First-principles data

RPBE on rescaled r2SCAN geometries run on hafnium diboride (P6/mmm), one O atom captured by the Hf monovacancy, nearest neighbors of O: 1 B (remark: not checked against measurements) finished: binding energy E_b between the vacancy and the O interstitial (zero-point vibrations omitted, positive if binding is favourable) = 1.82 eV, energy released when the vacancy captures an interstitial O atom (positive if exothermic, with r²SCAN zero-point correction) = 1.85 eV